First-principles data

| Formula | Symmetry | Theory | Elastic stiffness coefficient c44 [GPa] | ν_VRH | Isotropic aggregate VP [km/s] | Isotropic aggregate VS [km/s] | ΘD (elastic) [K] |
|---|---|---|---|---|---|---|---|
| Fe4HfSi3 | P4/mmm | HSE06 | 137.5 | 0.246 | 7.244 | 4.203 | 620.1 |
| BaSrAuP | F-43m | HSE06 | 16.85 | 0.268 | 3.377 | 1.903 | 205.8 |
| CaMgGe | P63mc | PET-OMAD-S (machine-learned potential) | 42.47 | 0.183 | 5.230 | 3.259 | 377.7 |
| MgPb3S3Se | R3m | PET-MAD-S 1.6 (machine-learned potential) | 40.23 | 0.294 | 3.739 | 2.020 | 229.4 |
| Zr2RuPd | Fm-3m | HSE06 | 53.69 | 0.395 | 4.950 | 2.064 | 266.0 |
| InAl2CNO | R-3m | MACE-MPA-0 (machine-learned potential) | 65.00 | 0.302 | 7.596 | 4.046 | 587.3 |
| Hf2RhAl3 | R-3m | MACE-MPA-0 (machine-learned potential) | 88.37 | 0.258 | 5.238 | 2.990 | 385.8 |
| Hf2Pd | I4/mmm | PBEsol | 79.91 | 0.319 | 4.118 | 2.123 | 266.6 |